{"formula": "InMe3 adsorbed on fluorinated rutile GeO2(110), with 5.6 terminal F and 5.6 bridging F per nm²", "case": "not dissociated, surface concentration 0.93E14 cm-2", "xc": "r²SCAN+rVV10", "remark": "partly dissociated, with a bond stretched by over 18%; the gap nearly closes, so it's sensitive to the cell and method; at best metastable, as a reacted form is lower in r2SCAN+rVV10", "net Bader charge on the adsorbate [e]": 0.91, "vacuum level shift on adsorption [eV]": -2.63, "magnitude of the adsorbate's Hirshfeld spin moment [μB]": 0.98}
{"formula": "CH2 adsorbed on Rh(111) precovered with 1.3 hfac per nm²", "case": "1.57 nm² cell, hfac: hexafluoroacetylacetonate", "xc": "rev-vdW-DF2", "net Bader charge on the adsorbate [e]": -0.22, "work function change on adsorption [eV]": -0.12, "highest harmonic wavenumber of the adsorbate [cm-1]": 2956}
{"formula": "HI on ruthenium(0001) with a Me-amd precoverage of 3.1 per nm²", "case": "1.59 nm² cell, Me-amd: N,N'-dimethylacetamidinate", "xc": "rev-vdW-DF2", "net Bader charge on the adsorbate [e]": 0.00, "work function change on adsorption [eV]": 0.11, "highest harmonic wavenumber of the adsorbate [cm-1]": 2067}
{"formula": "atomic N adsorbate/Ir(100) system", "xc": "rev-vdW-DF2", "net Bader charge on the adsorbate [e]": -0.81, "work function change on adsorption (one adsorbate per 1.19 nm²) [eV]": 0.01, "highest harmonic wavenumber of the adsorbate [cm-1]": 412}
{"formula": "Cu(cyclo[CCHCHCHCH])(P(CH3)3) adsorbed on Al/Cu-terminated θ-CuAl2(101)", "xc": "rev-vdW-DF2", "net Bader charge on the adsorbate [e]": -0.95, "work function change on adsorption (one adsorbate per 1.88 nm²) [eV]": -0.73, "highest harmonic wavenumber of the adsorbate [cm-1]": 3121}
{"formula": "CH3N on Al/Ru-terminated RuAl(110)", "xc": "rev-vdW-DF2", "net Bader charge on the adsorbate [e]": -0.92, "work function change on adsorption (one adsorbate per 1.01 nm²) [eV]": -0.32, "highest harmonic wavenumber of the adsorbate [cm-1]": 2967}
{"formula": "SiH2CH3* on Co/Si-terminated CoSi(100) bearing 0.6 pre-adsorbed 1,4-diisopropyl-1,4-diazabutadiene (iPr-dad) molecules per nm²", "case": "1.56 nm² cell, iPr-dad: 1,4-diisopropyl-1,4-diazabutadiene", "xc": "rev-vdW-DF2", "net Bader charge on the adsorbate [e]": 0.04, "work function change on adsorption [eV]": -0.07, "highest harmonic wavenumber of the adsorbate [cm-1]": 3014}
{"formula": "ScCp adsorbed on Al/Sc-terminated Al3Sc(111) precovered with 6.9 Sc per nm²", "case": "surface cell area 1.16 nm²", "xc": "rev-vdW-DF2", "net Bader charge on the adsorbate [e]": 0.23, "work function change on adsorption [eV]": 0.07, "highest harmonic wavenumber of the adsorbate [cm-1]": 3130}